formula, case, theory, remark, result
gas-phase reaction CuCl(py) → CuCl + pyridine, py: pyridine, ωB97M-V//PBE0-D3(BJ), "this method missed its lab check; unsure, as CCSD(T) disagrees", bond dissociation enthalpy at 298 K 176.7 kJ/mol; Gibbs energy of reaction at 298 K and 1 bar 132 kJ/mol; Gibbs energy of reaction at 500 K and 1 bar 100 kJ/mol; Gibbs energy of reaction at 700 K and 1 bar 68 kJ/mol
the gas-phase reaction SnCl3I → SnCl3 + I, -, PBE0-D3(BJ), -, bond dissociation enthalpy at 298 K 232.5 kJ/mol; reaction entropy at 298 K and 1 bar 137 J/(mol K)